DFT results

| Compound | Symmetry | Case | Theory | Electron affinity [eV] |
|---|---|---|---|---|
| MoS10Ta2W2 | - | isolated sheet | rev-vdW-DF2 | 5.75 |
| CoI2O6(001) slab | No. 4 | 9.3 Å film | PBEsol | 4.25 |
| Cl4CsCu2Tl(010) slab | No. 23 | 7.9 Å film | r2SCAN | 2.34 |
| Sc2S3 | Fddd | (100) surface, 3.7 Å film | r2SCAN | 4.15 |